Ba2EuNbO6 (C2/c) / DFT (r2SCAN) / one-dimensional rms displacement of Ba atoms at 298 K: 0.095 Å / one-dimensional rms displacement of Eu atoms at 298 K: 0.066 Å / one-dimensional rms displacement of Nb atoms at 298 K: 0.061 Å / one-dimensional rms displacement of O atoms at 298 K: 0.115 Å